Computed values

| Compound | System | Functional | Remark | Barrier to permeation (highest point of the easiest path through the glass, relative to the free gas) [eV] | Barrier to diffusion (highest point of the easiest path through the glass, relative to the lowest site) [eV] |
|---|---|---|---|---|---|
| amorphous phase of TiSi$_2$O$_6$ | one triplet O2 molecule, at one cell's bottleneck, in a ring of 3 Ti, 4 Si and 7 O atoms, centred 2.33 Å from the nearest atom of the undisturbed glass, closest contact O to O 2.46 Å | rev-vdW-DF2 on r²SCAN+rVV10 geometries | not checked against measurements; a learned potential made the glass; the search can miss sites where the gas takes an electron or reacts | 0.96 | 1.07 |